Simulation summary

formula & symmetry & theory & volume [Å³ per atom] \\
\hline
Nb2CPb & P63/mmc & r²SCAN & 16.6 \\
K3RbSeTe4 & R3m & MACE-MPA-0 (machine-learned potential) & 45.4 \\